Within ωB97M-V/SMD//B3LYP-D4, the aqueous oxidation of the Si-Si bond of SiH(SiH3)F-SiH3 (a cluster model of silicon) by H2O2 (3 further explicit waters, etchant at 1 mol/L, multistep oxidation) (remark: this method missed its lab check; in ωB97M-V/SMD it lies below a neighboring minimum, so is no barrier from that side) is found to have a ΔG_TS1 referenced to the separate reactants (Si–O bond making and H transfer, T = 25 °C) of 38.3 kJ mol⁻¹.

Within optB86b-vdW on r2SCAN geometries, the Cu(i) defect in hafnium diboride (HfB2) [P6/mmm] (remark: not checked against measurements; may not be converged with the cell's size; it pushes an atom of B off its site) is found to have a dissolution energy of Cu, referenced to bulk Cu of 7.22 eV.